DFT results

PBEsol gives the band of the bend of OH bonded to Si (mixed with the Si-O stretch of OH bonded to Si; motion of the slab's own bonds; 2 modes per cell) at the reacting site before the step O-H* + SiMe2(NMe2)2 → O-SiMe(NMe2)2* + CH4 on α-cristobalite SiO2(101) with 4.9 single silanols per nm² (1.6 nm² cell) (remark: not checked against measurements; rough, from few k-points) an IR intensity per cell summed over both in-plane directions of 230 km/mol.
HSE06 ΔSCF on r²SCAN+rVV10 geometries gives a surface Hf atom (bonded to 5 O and H, and to C of the adsorbate; 0.8 Å below the adsorbate-free surface's top heavy atom) beside intact adsorbed GaMe3 on HfO2(001) (monoclinic, clean surface) (coverage 0.95 × 10¹⁴ cm⁻²) (remark: its lab check passed, but had no case like this; the surface is metastable, as it has a lower form; less sure for a transition metal in a compound) a Hf 4f7/2 binding energy shift relative to the substrate peak of 0.04 eV.
r²SCAN+rVV10 on rescaled PBEsol geometries predicts that cleavage along the (001) plane of FeNi intermetallic (P4/mmm) (L10-ordered, one face Ni-terminated and the other Fe-terminated, cut across a 1.77 Å interplanar gap) (remark: not checked against measurements) has a relaxed cleavage energy (sum over both faces, 1×1 cell) of 5.96 J/m^2, an unrelaxed work of separation (both surfaces combined) of 6.02 J/m^2 and a rigid-block cohesive strength estimated at the separation of maximum traction in PBEsol of 37.5 GPa.
r2SCAN gives an O atom (bonded to 3 In; 2.73 Å from the defect) at an O vacancy (charge +2; the missing O was bonded to 3 In and 1 Zn; nearest metals Zn at 2.0 Å, In at 2.4 Å, In at 2.5 Å, In at 2.6 Å and In at 3.3 Å) in a-In-Zn-O (cation ratio In:Zn = 2:1) (remark: such values missed their lab check; a learned potential made the glass) a ¹⁷O quadrupolar coupling constant C_Q of -5.00 MHz and an asymmetry parameter η of the electric field gradient tensor of 0.82.
DD-r²SCAN predicts that N on O's site in ZrSiO4 (I41/amd) (net spin 1 μB at charge +2 and 0 μB at charge +1, in a metastable form at charge +2) (remark: one charge is never the lowest (negative U); the same atoms are lower as another defect; such barriers missed their lab check, and real ones can be far lower) has a Marcus hole-capture barrier, q = +1 of 0.01 eV.
LAK on r²SCAN geometries gives a Zn atom (bonded to 4 O; 3.99 Å from the defect) at an O vacancy (charge 0; the missing O was bonded to 3 In and 1 Zn; nearest metals In at 2.0 Å, In at 2.2 Å, In at 2.5 Å, Zn at 3.3 Å and In at 3.5 Å) in a-In-Zn-O (cation ratio In:Zn = 5:1) (remark: such values missed their lab check; a learned potential made the glass; it may ionize in a larger cell) a ⁶⁷Zn NQCC (C_Q) of 25.0 MHz.
HSE06 gives an O vacancy holding one H in amorphous Ga-Sn-Zn oxide (Ga:Sn:Zn = 1:2:4) (Fermi level at the conduction band minimum, against ½O2 and ½H2) (remark: a learned potential made the glass; not checked against measurements; some of its traps are shallow in r2SCAN, and may ionise in a larger cell; at some sites another trap is over 1 eV lower) a standard deviation of the defect formation energy across sites (q = -1) of 0.41 eV.
r2SCAN predicts that an O atom (bonded to 2 Ga and 1 Zn; to 3 Ga without the defect; 2.60 Å from the defect) at an O vacancy with one H 2.4 Å away (charge -1; as H on metal; the missing O was bonded to 3 Ga; the metals nearest to the vacant site are Ga at 1.4 Å, Zn at 2.0 Å, Ga at 2.3 Å, Zn at 3.0 Å and Ga at 3.2 Å) in In-Ga-Zn oxide (amorphous, 1:2:1 metal atomic ratio) (remark: not checked against measurements; a learned potential made the glass; metals trap two of the electrons, and in HSE06 such forms are almost never as stable as charge +1; without the cell's charged background, about 0.2 eV higher per unit of positive charge; with the core hole its sign may differ) has an initial-state O 1s core-level binding energy shift relative to the O average in the defect-free film of -0.71 eV and an initial-state contribution to the O 1s binding energy shift, referenced to the same atom with no defect present of -0.41 eV.
r2SCAN predicts that Ge on Al's site next to Zn on Al's site in wurtzite AlN (P63mc) (charge 0) (remark: such values missed their lab check, which had only other elements) has a ΔEB(Al 2p) w.r.t. perfect bulk (initial-state approx., 1 atom, 2.7 Å from defect center) of -0.04 eV, an initial-state chemical shift of the Al 2p binding energy with respect to the defect-free host, averaged over 2 atoms located 3.4 Å from the center of the defect of -0.21 eV, an initial-state chemical shift of the Al 2p binding energy with respect to the defect-free host, averaged over 4 atoms located 4.1 Å from the center of the defect of -0.25 eV and a ΔEB(Al 2p) w.r.t. perfect bulk (initial-state approx., 1 atom, 4.6 Å from defect center) of -0.24 eV.
r2SCAN gives the F-Cl pair (F(i)–Cl(O)) in m-zirconium(IV) oxide (most stable geometry for each charge state) (remark: the supercell may bias an open shell's anisotropy; not checked against measurements) a strain derivative of the defect formation energy, dE_f/dε, for biaxial tension in the (001) plane, q = -1, EF at the VBM of -163 meV/% and a slope of defect formation energy vs. tensile strain, uniaxial stress along [100], charge -1, Fermi level at the valence band edge of -57 meV/%.
PBEsol on r²SCAN geometries gives the recoil ejection of O from the surface of fluorinated bixbyite In2O3(111), with 10.1 F per nm² (O sitting 1.27 Å below the top atom, 3-fold coordinated to substrate In, kicked straight out along the normal, lateral cell area 1.78 nm², 0 K) (remark: not checked against measurements) a ΔE for removal of neutral O to infinity (all atoms frozen) of 6.63 eV.
r2SCAN gives an H-occupied O vacancy in amorphous In-Ta oxide with In:Ta = 5:1 (EF = E_CBM, μ referenced to ½O2 and ½H2) (remark: a learned potential made the glass; not checked against measurements; single trapped electrons weren't searched, and may be lower in hybrids) a standard deviation of the defect formation energy across sites (q = +1) of 0.49 eV.
DD-PBE0 on HSE06 geometries gives a W-on-Ti substitution (W(Ti)) in rutile titanium(IV) oxide (P4_2/mnm) (charge 0, spin 1, about Cs symmetry, nucleus: Ti with 6 O at 1.88 to 2.01 Å, 2.89 Å from the atom with the most spin) (remark: not checked against measurements) a quadrupole coupling constant eQV_zz/h for titanium-47 of 20.6 MHz.
LAK on r²SCAN geometries gives an O atom (bonded to 3 Ga; 2.38 Å from the defect) at an O vacancy with one H 4.1 Å away (charge +1; as H on metal; the missing O was bonded to 3 Ga; the metals nearest to the vacant site are Ga at 2.2 Å, Ga at 2.6 Å, Ga at 2.9 Å, Ga at 3.1 Å and Ga at 3.1 Å) in a-In-Ga-O (cation ratio In:Ga = 1:5) (remark: such values missed their lab check; a learned potential made the glass) a ¹⁷O quadrupolar coupling constant C_Q of 5.14 MHz.
PW6B95-D3(BJ)//ωB97X-D3(BJ) gives the gas-phase protolysis Ga(CH3)3 + PH3 → Ga(CH3)2(PH2) + CH4 a H(products) − H(reactants) at 298 K of -65.0 kJ/mol.
r²SCAN-D4//ωB97X-D3(BJ) gives the reactant complex of the gas-phase ligand exchange TiH(N(CH3)2)2Cl + SiH4 → TiH2(N(CH3)2)2 + SiH3Cl (S = 0) (remark: not checked against measurements) an enthalpy relative to the separated reactants at 298 K of -4.6 kJ/mol.